Calculated properties

When the neutral boron vacancy (next to 2 B, 3 Fe and 4 Ni) in FeNiB₂ (Pmn2₁) (32-atom cell, chemical potentials of the pure elements) is calculated with MACE-MPA-0 (machine-learned potential), the defect formation enthalpy ΔHf is 0.47 eV.

We ran DFT-PBE on the neutral oxygen vacancy (6-fold site) in A-type lanthanum(III) oxide (30-site supercell, μ_La at the La-rich limit) (remark: doubtful: it includes the strain energy of another functional's geometry) and found that its defect formation enthalpy ΔHf is 0.79 eV.

We ran DFT-PBEsol on neutral antisite molybdenum on the copper sublattice in WMoCuAl₅ (P4/mmm) (32-atom cell, chemical potentials of the pure elements) (remark: doubtful: it includes the strain energy of another functional's geometry) and found that its defect formation enthalpy ΔHf is 1.18 eV.

We ran DFT (LDA) on a neutral Zn vacancy in zinc blende ZnS (F-43m) (32-atom cell, S-rich) and found that its defect formation enthalpy ΔHf is 2.29 eV.

When the neutral barium vacancy in BaAlBO₃F₂ (P6̄2c) (48-atom cell, chemical potentials of the pure elements) is calculated with DFT-PBEsol, the defect formation enthalpy ΔHf is 11.66 eV.

When a neutral Sn interstitial in SnSi5Ge6 (Pmm2) (24-atom cell, from the pure elements) is calculated with MACE-MPA-0 (machine-learned potential), the defect formation enthalpy ΔHf is 2.85 eV.

We ran DFT-PBEsol on a neutral Si-on-Pb antisite in CaNi4PbSi2 (P-6m2) (32-atom cell, from the pure elements) and found that its defect formation enthalpy ΔHf is -0.36 eV.

When the neutral gallium vacancy in MgScGaO₄ (Imma) (28-atom cell, chemical potentials of the pure elements) is calculated with SevenNet-l3i5 (machine-learned potential), the defect formation enthalpy ΔHf is 8.04 eV.